Simulation summary

compound & space group & theory & result \\
\hline
SrLaCuSe2S & Cmcm & r2SCAN + SOC & valence-band spin-orbit splitting Δ_SO 0.078 eV; valence-band spin-splitting energy 0.00 meV; coefficient α of the SOC-induced valence-band spin splitting 0.00 eV Å; SOC-induced conduction-band spin splitting 0.00 meV; SOC-induced spin-splitting parameter α (conduction band) 0.00 eV Å \\
Cs₂HfCl₅F & No. 107 & r2SCAN + SOC & valence-band spin-orbit splitting Δ_SO 0.076 eV; valence-band spin-splitting energy 0.00 meV; SOC-induced conduction-band spin splitting 0.00 meV \\
CaAlSnH & No. 156 & r2SCAN + SOC & valence-band spin-orbit splitting Δ_SO 0.38 eV; valence-band spin-splitting energy 0.00 meV; SOC-induced conduction-band spin splitting 0.00 meV \\
half-Heusler HfRhSb & No. 216 & r2SCAN + SOC & valence-band spin-orbit splitting Δ_SO 0.054 eV; valence-band spin-splitting energy 11 meV; SOC-induced conduction-band spin splitting 0.00 meV; SOC-induced spin-splitting parameter α (conduction band) 0.11 eV Å \\
SiP2O7 & Pa-3 & r2SCAN + SOC & valence-band spin-orbit splitting Δ_SO 0.010 eV; valence-band spin-splitting energy 0.00 meV; coefficient α of the SOC-induced valence-band spin splitting 0.00 eV Å; SOC-induced conduction-band spin splitting 0.00 meV; SOC-induced spin-splitting parameter α (conduction band) 0.00 eV Å \\
YCu₂ScTe₄ & No. 10 & r2SCAN + SOC & valence-band spin-orbit splitting Δ_SO 0.69 eV; valence-band spin-splitting energy 0.00 meV; coefficient α of the SOC-induced valence-band spin splitting 0.00 eV Å; SOC-induced conduction-band spin splitting 0.00 meV; SOC-induced spin-splitting parameter α (conduction band) 0.00 eV Å \\
ZnInAlSe₄ & No. 82 & r2SCAN + SOC & valence-band spin-orbit splitting Δ_SO 0.36 eV; valence-band spin-splitting energy 0.00 meV; coefficient α of the SOC-induced valence-band spin splitting 0.05 eV Å; SOC-induced conduction-band spin splitting 0.00 meV; SOC-induced spin-splitting parameter α (conduction band) 0.07 eV Å \\
BaRhF₅ & No. 15 & r2SCAN + SOC & valence-band spin-orbit splitting Δ_SO 0.15 eV; valence-band spin-splitting energy 0.00 meV; coefficient α of the SOC-induced valence-band spin splitting 0.00 eV Å; SOC-induced conduction-band spin splitting 0.00 meV; SOC-induced spin-splitting parameter α (conduction band) 0.00 eV Å \\
LaZn3As3 & R-3 & r2SCAN + SOC & valence-band spin-orbit splitting Δ_SO 0.25 eV; valence-band spin-splitting energy 0.00 meV; coefficient α of the SOC-induced valence-band spin splitting 0.00 eV Å; SOC-induced conduction-band spin splitting 0.00 meV; SOC-induced spin-splitting parameter α (conduction band) 0.00 eV Å \\
MgInGaTe4 & I-4 & r2SCAN + SOC & valence-band spin-orbit splitting Δ_SO 0.80 eV; valence-band spin-splitting energy 0.00 meV; coefficient α of the SOC-induced valence-band spin splitting 0.18 eV Å; SOC-induced conduction-band spin splitting 0.00 meV; SOC-induced spin-splitting parameter α (conduction band) 0.14 eV Å \\
rock-salt RbCl & No. 225 & r2SCAN + SOC & valence-band spin-orbit splitting Δ_SO 0.13 eV; valence-band spin-splitting energy 0.00 meV; coefficient α of the SOC-induced valence-band spin splitting 0.00 eV Å; SOC-induced conduction-band spin splitting 0.00 meV; SOC-induced spin-splitting parameter α (conduction band) 0.00 eV Å \\
Ca₂MgAs₂ & No. 36 & r2SCAN + SOC & valence-band spin-orbit splitting Δ_SO 0.23 eV; valence-band spin-splitting energy 36 meV; coefficient α of the SOC-induced valence-band spin splitting 0.41 eV Å; SOC-induced conduction-band spin splitting 0.00 meV \\
Ag₃InTiS₄ & No. 215 & r2SCAN + SOC & valence-band spin-orbit splitting Δ_SO 0.075 eV; valence-band spin-splitting energy 0.00 meV; SOC-induced conduction-band spin splitting 14 meV; SOC-induced spin-splitting parameter α (conduction band) 0.16 eV Å \\
BaSrHgAs₂ & No. 36 & r2SCAN + SOC & valence-band spin-orbit splitting Δ_SO 0.25 eV; valence-band spin-splitting energy 6 meV; coefficient α of the SOC-induced valence-band spin splitting 0.35 eV Å; SOC-induced conduction-band spin splitting 0.00 meV; SOC-induced spin-splitting parameter α (conduction band) 0.26 eV Å \\
cubic CaSiO₃ perovskite & No. 221 & r2SCAN + SOC & valence-band spin-orbit splitting Δ_SO 0.020 eV; valence-band spin-splitting energy 0.00 meV; coefficient α of the SOC-induced valence-band spin splitting 0.00 eV Å; SOC-induced conduction-band spin splitting 0.00 meV; SOC-induced spin-splitting parameter α (conduction band) 0.00 eV Å \\
Zn₂SnSe₄ & No. 111 & r2SCAN + SOC & valence-band spin-orbit splitting Δ_SO 0.36 eV; valence-band spin-splitting energy 0.00 meV; coefficient α of the SOC-induced valence-band spin splitting 0.15 eV Å; SOC-induced conduction-band spin splitting 0.00 meV \\
Zn₃TeS₂ & No. 9 & r2SCAN + SOC & valence-band spin-orbit splitting Δ_SO 0.40 eV; valence-band spin-splitting energy 3 meV; coefficient α of the SOC-induced valence-band spin splitting 0.14 eV Å; SOC-induced conduction-band spin splitting 0.00 meV \\
Zn₃BeTe₄ & No. 215 & r2SCAN + SOC & valence-band spin-orbit splitting Δ_SO 0.87 eV; valence-band spin-splitting energy 0.00 meV; SOC-induced conduction-band spin splitting 1 meV \\
ZnTe & R-3m & r2SCAN + SOC & valence-band spin-orbit splitting Δ_SO 0.87 eV; valence-band spin-splitting energy 0.00 meV; coefficient α of the SOC-induced valence-band spin splitting 0.00 eV Å; SOC-induced conduction-band spin splitting 0.00 meV; SOC-induced spin-splitting parameter α (conduction band) 0.00 eV Å \\
BaSrZrSnO₆ & No. 216 & r2SCAN + SOC & valence-band spin-orbit splitting Δ_SO 0.018 eV; valence-band spin-splitting energy 0.00 meV; SOC-induced conduction-band spin splitting 0.00 meV \\
Mg₇SCl₁₂ & No. 148 & r2SCAN + SOC & valence-band spin-orbit splitting Δ_SO 0.084 eV; valence-band spin-splitting energy 0.00 meV; coefficient α of the SOC-induced valence-band spin splitting 0.00 eV Å; SOC-induced conduction-band spin splitting 0.00 meV; SOC-induced spin-splitting parameter α (conduction band) 0.00 eV Å \\
NaCa₂LaS₄ & No. 10 & r2SCAN + SOC & valence-band spin-orbit splitting Δ_SO 0.075 eV; valence-band spin-splitting energy 0.00 meV; coefficient α of the SOC-induced valence-band spin splitting 0.00 eV Å; SOC-induced conduction-band spin splitting 0.00 meV; SOC-induced spin-splitting parameter α (conduction band) 0.00 eV Å \\
half-Heusler LiMgBi & - & r2SCAN + SOC & valence-band spin-orbit splitting Δ_SO 2.07 eV; valence-band spin-splitting energy 0.00 meV; SOC-induced conduction-band spin splitting 0.00 meV \\
sulvanite-type Cu₃VSe₄ & - & r2SCAN + SOC & valence-band spin-orbit splitting Δ_SO 0.059 eV; valence-band spin-splitting energy 0.00 meV; SOC-induced conduction-band spin splitting 0.00 meV \\